Computed values

Si₃N₄ glass, one Kr atom, saddle point at a single cell's diffusion bottleneck, in an Si6N6 ring, centered 1.71 Å from the closest atom of the guest-free glass, closest contact d(Kr–N) = 2.45 Å
functional: r²SCAN+rVV10
remark: a learned potential made the glass; bonds of the glass change
QTAIM charge of Kr: -0.09 e
largest atomic displacement u_max (glass atoms only): 0.77 Å
host strain energy: 3.79 eV

amorphous SiBCN network in which 8% of the atoms are hydrogen (simulation cell Si₂₈B₂₄N₅₄C₈H₁₀), one Kr atom, most stable site in a single supercell, center 2.92 Å from the nearest unperturbed host atom, shortest guest–host distance d(Kr–H) = 2.93 Å, static
functional: r²SCAN+rVV10
remark: the glass is a bond-switching model
QTAIM charge of Kr: 0.00 e
largest atomic displacement u_max (glass atoms only): 1.49 Å
host strain energy: -0.03 eV

fluorinated silicate glass (SiOF) containing 7 at.% F (Si₃₆F₈O₆₈ cell), one Kr atom, guest at the saddle point, in the migration bottleneck of one glass model, centred 2.34 Å from the nearest atom before gas insertion, tightest contact Kr to F 2.87 Å
functional: r²SCAN+rVV10
remark: the glass is a bond-switching model
QTAIM charge of Kr: 0.02 e
largest atomic displacement u_max (glass atoms only): 0.72 Å
host strain energy: 0.34 eV